Calculated properties

Formula & Functional & Remark & Adatom adsorption energy E$_{ads}$ (gas-phase atom as zero, negative if bound) [eV] \\
\hline
a single Pt adatom on Si(100)-(2×1), with one Cl on each dimer atom & HSE06+D3(BJ)//r2SCAN+rVV10 & the same calculation in r2SCAN+rVV10 missed its lab check on metal adatoms; the adatom is metastable, as it's lower once it enters or rearranges the surface & -4.671 \\
isolated Au adatom on Rh(111) & PBEsol & the same calculation in r2SCAN+rVV10 missed its lab check on metal adatoms & -3.373 \\
isolated Bi adatom on Al(111) & PBEsol & the same calculation in r2SCAN+rVV10 missed its lab check on metal adatoms & -3.237 \\